Computed values

Crystal; Symmetry; Case; Functional; Remark; Result
Cs2CuScCl6; P-3m1; -1.5% biaxial strain in the (11-20) plane; SevenNet-l3i5 (machine-learned potential); -; "energy relative to the unstrained cell 0.110 meV/atom; mean in-plane stress, positive in tension -0.542 GPa"
MgTaNbO6; No. 102; under biaxial strain of +0.75% in the (001) plane; HSE06@PBE; -; calculated band gap 4.41 eV
HfSnS2Se2; -; isolated sheet, in-plane uniaxial ε = -1%, ⊥ shortest lattice translation; DFT-HSE06; doubtful; ionization energy 6.62 eV
Nb2W3C2N3; No. 6; +3% equibiaxial strain in (010), other strain components zero; PET-OMat-S (machine-learned potential); -; "energy relative to the unstrained cell 47.45 meV/atom; mean in-plane stress, positive in tension 21.97 GPa"
AlGaP2; P-4m2; -; DFT-PBE; -; "lowest optical phonon at the zone centre (negative if imaginary) 122.2 cm⁻¹; mean electronic relative permittivity 9.337; long-wavelength refractive index (mean over directions) 3.056"
hexagonal NiSe; P63/mmc; -; DFT-PBE; -; lowest optical phonon at the zone centre (negative if imaginary) 90.25 cm⁻¹
AgAlSSe; No. 160; -; HSEsol; -; calculated smallest direct gap 0.374 eV
BaAg2TiSe4; No. 23; -; DFT-PBE; -; volume 28.3 Å³/atom